DFT results

When Me2NNH2 adsorbed on hydroxylated α-Al2O3(0001), with 15.3 bridging OH per nm² (adsorbed without dissociation, 0.73/nm²) is calculated with RPBE-D3//r2SCAN+rVV10 (remark: not checked against measurements), the adsorption energy (negative if bound) is -0.84 eV.
When adsorbed Si2H6 on Si-terminated tetragonal MoSi2(112) is calculated with optB88-vdW//rev-vdW-DF2 (remark: the same calculation in rev-vdW-DF2 missed its lab check), the adsorption energy (negative if bound) is -0.46 eV and the formation energy (against SiH4(g) and H2(g)) is -0.33 eV.